Computed values

[LDA] InTe in P-6m2, sheet, 2 layers: mh* (harmonic average over directions) = 1.304 mₑ
[rev-vdW-DF2] delta-GaSe in P63mc, sheet, 4 layers: mh* (harmonic average over directions) = 2.303 mₑ
[r2SCAN] Y2In2AlGa3O12 in R3, #146: mh* (harmonic average over directions) = 1.944 mₑ
[rev-vdW-DF2] GeSiO3 in R-3, #148, 2D form, 2 layers: mh* (harmonic average over directions) = 1.024 mₑ